- scacchite (manganese(II) chloride): r2SCAN+rVV10 electron density-of-states effective mass 10.30 m_0, m*e along the lightest axis 4.72 m_0, m*e along the heaviest axis 10.65 m_0, interband spacing to the next-higher band at the electron band edge 0.02 eV, DOS effective mass md* for holes 8.98 m_0, minimum eigenvalue of the hole effective-mass tensor 2.46 m_0